Calculated properties

monoclinic ReSe3TeV in Pm, #6; mTASK; calculated Eg 0.00 eV
monoclinic AgCoNi6 in P2/m, #10; HSE12s; calculated Eg 0.00 eV
tetragonal MnZn in P4/mmm, #123; WC; calculated Eg 0.00 eV
orthorhombic ordered Ga0.4Al0.6As0.8Sb0.2 in Imm2, #44; WC; calculated Eg 0.77 eV
triclinic STe in P1, #1, under 1 GPa; WC; calculated Eg 0.46 eV
tetragonal Ag2MgSe4Zr in I-4, #82; HSE12s; calculated Eg 2.66 eV
monoclinic K2RbS6Yb3 in C2/m, #12; HSE06 (remark: doubtful: a missing or small moment may come from starting with too little spin, or none); calculated Eg 0.00 eV
monoclinic ordered As2S0.5Se2.5 in C2/m, #12; r2SCAN; calculated Eg 0.00 eV; vs lab value: As2S0.5Se2.5 (amorphous): optical gap 1.85 eV
orthorhombic ordered Ba0.5Sr0.5Se0.75Te0.25 in Pmmm, #47, (001)-plane biaxial strain: -1%; HSE06; calculated Eg 2.56 eV
monoclinic Al7As3P2Sb2 in Cm, #8; HSE06; calculated Eg 1.31 eV
rhombohedral AsBGaP in R3m, #160, (0001)-plane biaxial strain: -1.2%; GW (G₀W₀@r2SCAN); calculated Eg 1.32 eV
monoclinic PtS10Ti4 in C2/m, #12, in the unit cell of Sn4PtS10; GW (G₀W₀@r2SCAN); calculated Eg 1.31 eV